Simulation summary

Al4Ge2SiBS4 in P3m1 was studied in r²SCAN, where its crystal density equals 2.87 g cm⁻³, its formation energy with respect to competing phases equals 110 meV atom⁻¹ and its total DOS at the Fermi energy equals 0.07 per eV per atom.